Relaxed structures from a DFT study of Al on Hf's site next to La on Hf's site in HfO2 (P21/c)

They can include metastable forms, forms that only their symmetry keeps from distorting, and reference structures, such as a clean host or a free molecule. Many lattices were held, and may come from another functional. Learned potentials proposed many of the starting structures, and made any amorphous part.

A supercell with the defect (1 Al, 46 Hf, 1 La and 96 O atoms, charge -1, net moment 1 μB), relaxed in HSE06:
144
Lattice="-4.2489 10.3633 -5.2169 4.2489 10.3633 5.2169 11.0918 -5.1816 -5.2374" pbc="T T T"
Al 7.791 5.143 -8.719
O 6.168 6.463 -7.977
O 6.727 3.878 -7.738
O 6.658 9.019 -7.735
O 8.535 6.081 -7.179
O 8.476 0.891 -7.048
O 3.364 6.047 -7.028
O 8.43 11.257 -6.983
Hf 5.103 4.992 -6.783
Hf 5.081 10.145 -6.754
Hf 7.32 7.517 -6.374
Hf 7.3 2.378 -6.312
Hf 2.191 7.556 -6.299
O 3.934 3.448 -6.057
O 9.043 8.613 -6.086
O 8.988 -1.67 -6.014
O 9.005 3.475 -6.022
O -1.193 8.645 -6.022
O 3.911 8.642 -6.026
O 10.649 -3.736 -5.569
O 10.829 1.288 -5.361
O 5.747 6.441 -5.356
O 0.712 11.498 -5.367
O 5.744 1.25 -5.347
O 0.626 6.428 -5.338
O 10.842 6.447 -5.324
O 5.737 11.623 -5.339
O 10.853 11.67 -5.345
O 6.224 3.932 -5.133
O 1.122 9.051 -5.09
O 6.23 9.106 -5.131
O 8.061 6.868 -4.483
O -2.838 11.788 -4.55
O 8.046 1.719 -4.431
O 2.949 6.898 -4.426
O 2.947 12.079 -4.422
O 8.047 12.116 -4.407
Hf 4.658 2.809 -4.16
Hf 9.757 2.817 -4.15
Hf 4.682 7.976 -4.153
Hf 9.763 7.982 -4.163
Hf 9.805 -2.389 -4.128
Hf -0.472 7.999 -4.125
Hf 4.646 13.175 -4.14
Hf 9.793 13.219 -4.15
La -0.73 12.967 -4.04
Hf 6.882 0.211 -3.699
Hf 11.95 0.261 -3.705
Hf 1.763 5.408 -3.713
Hf 6.869 5.392 -3.709
Hf 11.978 5.406 -3.702
Hf 1.817 10.545 -3.692
Hf 6.887 10.587 -3.72
Hf 11.97 10.59 -3.706
Hf 6.879 15.772 -3.7
O 3.483 4.321 -3.452
O 8.6 -0.877 -3.414
O 8.585 4.31 -3.418
O -1.648 9.503 -3.413
O 3.51 9.47 -3.414
O 8.599 9.496 -3.444
O 3.456 14.668 -3.415
O 8.588 14.677 -3.418
O 5.309 1.33 -2.746
O 10.391 1.355 -2.727
O 0.184 6.503 -2.733
O 5.307 6.502 -2.733
O 10.415 6.527 -2.732
O 5.331 11.699 -2.746
O 10.411 11.726 -2.731
O 5.305 16.877 -2.733
O 0.62 3.857 -2.555
O 0.33 11.543 -2.583
O 5.787 -1.345 -2.505
O 5.782 3.835 -2.532
O 10.897 3.861 -2.507
O 0.669 8.987 -2.495
O 5.811 9.013 -2.514
O 10.892 9.04 -2.496
O 5.777 14.217 -2.512
O 0.688 14.245 -2.408
O 2.518 0.875 -1.84
O 7.618 0.867 -1.818
O 2.493 6.052 -1.817
O 7.621 6.059 -1.838
O 12.725 6.061 -1.828
O 7.612 11.215 -1.816
O 2.606 11.271 -1.819
O 2.502 16.443 -1.82
Hf 4.233 -0.238 -1.551
Hf 4.198 4.92 -1.526
Hf -0.913 4.98 -1.524
Hf 9.329 4.969 -1.536
Hf -0.879 10.131 -1.517
Hf 4.254 10.144 -1.533
Hf 9.327 10.14 -1.536
Hf 4.211 15.344 -1.546
Hf -0.912 15.372 -1.509
Hf 1.25 2.366 -1.236
Hf 6.425 2.376 -1.08
Hf 11.538 2.392 -1.075
Hf 6.427 7.531 -1.09
Hf 1.332 7.552 -1.088
Hf 11.562 7.572 -1.085
Hf 1.342 12.728 -1.078
Hf 6.456 12.747 -1.11
Hf 1.342 17.937 -1.081
O 2.925 3.449 -0.935
O 8.164 3.458 -0.814
O 13.277 3.467 -0.816
O 8.151 8.627 -0.823
O 3.048 8.652 -0.809
O 3.044 13.845 -0.803
O 4.837 6.436 -0.118
O 9.987 6.439 -0.125
O 4.902 11.62 -0.143
O 5.364 3.937 0.044
O 10.463 3.94 0.108
O 0.239 3.967 0.098
O 0.235 9.12 0.119
O 5.359 9.097 0.109
O 10.448 9.103 0.109
O 0.216 14.307 0.146
O 5.364 14.29 0.088
O 0.219 19.615 0.183
O 7.169 6.866 0.78
O 12.293 6.914 0.798
O 2.029 6.96 0.814
O 2.075 12.078 0.793
O 7.194 12.084 0.779
O 2.061 17.272 0.8
Hf 3.778 13.19 1.044
Hf 3.778 7.987 1.079
Hf 8.885 7.965 1.06
Hf 5.955 5.352 1.514
Hf 6.028 10.575 1.491
O 2.578 4.512 1.839
O 2.608 9.496 1.813
O 7.727 9.473 1.781
O 2.578 14.668 1.805
O 4.456 11.686 2.414
O 4.435 6.535 2.501
O 4.922 9.035 2.729
Hf 3.349 10.124 3.691
